| crystal | space group | system | functional | volume [Å³/atom] |
|---|---|---|---|---|
| Hf2Zn | #139 | - | MACE-MPA-0 (machine-learned potential) | 19.7 |
| Y3ZnN | #123 | - | PET-OMat-S (machine-learned potential) | 20.9 |
| Sc2C | P-3m1 | - | BLYP | 18.6 |
| SrMg2Cu | Cmcm | - | r2SCAN | 25.3 |
| VWBC | #31 | 1 + 1 superlattice | PBEsol | 10.2 |
| SrZn2Bi2 | #139 | - | PET-OMat-S (machine-learned potential) | 28.2 |
| Hf2OsAl3 | #194 | - | PET-OMAD-S (machine-learned potential) | 16.4 |
| Zr2Al3 | #43 | - | r2SCAN | 18.6 |
| Ir2Ni4Al2C | #123 | - | r2SCAN | 11.7 |
| Hf2ZrN | #65 | - | PET-OMAD-S (machine-learned potential) | 17.2 |
| TiGaRuIr | #166 | 2 + 2 superlattice | SevenNet-l3i5 (machine-learned potential) | 14.5 |
| Zr8NiPtAlGa | #75 | 2 + 2 superlattice | PBEsol | 19.4 |